{"compound": "complexation reaction [SiF3(OH)(H2O)] + HF → [SiF4(H2O)2] in water", "method": "ωB97M-V/SMD//B3LYP-D4 with no outer waters", "remark": "not checked against measurements, and ωB97M-V/SMD's mean absolute error on binding constants is 8.1 log units", "log10 of the equilibrium constant at 25 °C": 4.9, "standard Gibbs energy of reaction at 25 °C [kJ/mol]": -28.2}
{"compound": "aqueous-phase conversion of [Ge(OH)6]²⁻ to [Ge(C4H3O6)(OH)3]²⁻ with uptake of one C4H6O6 and release of 3 H2O", "system": "ligand, in any protonation state: L-tartrate", "method": "r2SCAN-D4/SMD//B3LYP-D4 with 12 explicit outer waters", "remark": "not checked against measurements, and ωB97M-V/SMD's mean absolute error on binding constants is 1.8 log units", "log10 of the equilibrium constant at 25 °C": 14.9}
{"compound": "reaction of [Sb(OH)4]⁻ with C2H5NO2 in water to give [Sb(C2H4NO2)(OH)3]⁻ and H2O", "system": "ligand, in any protonation state: glycinate", "method": "LC-ωPBE-D3(BJ)/SMD//B3LYP-D4 with no outer waters", "remark": "not checked against measurements, and ωB97M-V/SMD's mean absolute error on binding constants is 8.1 log units", "log10 of the equilibrium constant at 25 °C": 4.4}
{"compound": "the aqueous equilibrium [TeOF(OH)4]⁻ + HF ⇌ [TeOF2(OH)3]⁻ + H2O", "method": "ωB97M-V/SMD//B3LYP-D4 with no outer waters", "remark": "not checked against measurements, and ωB97M-V/SMD's mean absolute error on binding constants is 8.1 log units", "log10 of the equilibrium constant at 25 °C": 4.9, "standard Gibbs energy of reaction at 25 °C [kJ/mol]": -27.9}
{"compound": "[WO2F2(OH)2]2- + HF = [WO2F3(OH)]2- + H2O (aqueous)", "method": "ωB97M-V/SMD//B3LYP-D4 with 12 explicit outer waters plus a DLPNO-CCSD(T) correction found without them", "remark": "not checked against measurements, and ωB97M-V/SMD's mean absolute error on binding constants is 1.8 log units; a structure keeps a stray imaginary mode", "log10 of the equilibrium constant at 25 °C": 1.8}
{"compound": "aqueous equilibrium [WOF5]⁻ + HF ⇌ [WF6(OH)]⁻", "method": "LC-ωPBE-D3(BJ)/SMD//B3LYP-D4 with no outer waters", "remark": "not checked against measurements, and ωB97M-V/SMD's mean absolute error on binding constants is 8.1 log units", "log10 of the equilibrium constant at 25 °C": -13.0}
{"compound": "[MoO2(OH)2(H2O)](aq) + H2O2(aq) = [MoO2(O2)(H2O)2](aq) + H2O", "system": "ligand, in any protonation state: peroxide", "method": "ωB97M-V/SMD//B3LYP-D4 with 12 explicit outer waters plus a DLPNO-CCSD(T) correction found without them", "remark": "not checked against measurements, and ωB97M-V/SMD's mean absolute error on binding constants is 1.8 log units", "log10 of the equilibrium constant at 25 °C": 8.2}
{"compound": "[Hf(OH)4(H2O)2](aq) + NH3(aq) = [Hf(NH3)(OH)4(H2O)](aq) + H2O", "method": "ωB97M-V/SMD//B3LYP-D4 with 12 explicit outer waters plus a DLPNO-CCSD(T) correction found without them", "remark": "not checked against measurements, and ωB97M-V/SMD's mean absolute error on binding constants is 1.8 log units", "log10 of the equilibrium constant at 25 °C": 2.1}
{"compound": "the aqueous equilibrium [TaO(OH)4(H2O)]⁻ + H2O2 ⇌ [Ta(O2)(OH)4(H2O)]⁻ + H2O", "system": "ligand, in any protonation state: peroxide", "method": "ωB97M-V/SMD//B3LYP-D4 with 12 explicit outer waters", "remark": "not checked against measurements, and ωB97M-V/SMD's mean absolute error on binding constants is 1.8 log units", "log10 of the equilibrium constant at 25 °C": 6.3, "standard Gibbs energy of reaction at 25 °C [kJ/mol]": -36.2}
{"compound": "[SbF2(OH)(H2O)2](aq) + HF(aq) = [SbF3(H2O)2](aq) + H2O", "method": "ωB97M-V/C-PCM//B3LYP-D4 with no outer waters", "remark": "not checked against measurements, and ωB97M-V/SMD's mean absolute error on binding constants is 8.1 log units", "log10 of the equilibrium constant at 25 °C": 5.4}
{"compound": "reaction of [NbO(OH)4(H2O)]⁻ with H2O2 in water to give [NbO(O2)(OH)2(H2O)2]⁻ and H2O", "system": "ligand, in any protonation state: peroxide", "method": "ωB97M-V/SMD//B3LYP-D4 with 12 explicit outer waters", "remark": "not checked against measurements, and ωB97M-V/SMD's mean absolute error on binding constants is 1.8 log units", "log10 of the equilibrium constant at 25 °C": 7.3, "standard Gibbs energy of reaction at 25 °C [kJ/mol]": -41.4}
{"compound": "aqueous equilibrium [MoOF2(OH)2]⁻ + HF ⇌ [MoOF3(OH)(H2O)]⁻", "method": "ωB97M-V/C-PCM//B3LYP-D4 with no outer waters", "remark": "not checked against measurements, and ωB97M-V/SMD's mean absolute error on binding constants is 8.1 log units", "log10 of the equilibrium constant at 25 °C": 6.7}